Computed values

PtNi$_{2}$Ge$_{4}$ (R$\bar{3}$m)
functional: hybrid DFT (HSE06)
bulk modulus B: 143 GPa

Sn$_{2}$GeSeTe$_{2}$ (P3m1)
functional: PET-MAD-S 1.6 (machine-learned potential)
bulk modulus B: 28 GPa

LiAuF$_{2}$ (R$\bar{3}$m)
functional: SevenNet-0 (machine-learned potential)
bulk modulus B: 59 GPa

Cs2TeO2F4 (I4/mmm)
functional: SevenNet-l3i5 (machine-learned potential)
remark: doubtful: the cell's symmetry or starting geometry may have kept it from a lower structure
bulk modulus B: 14 GPa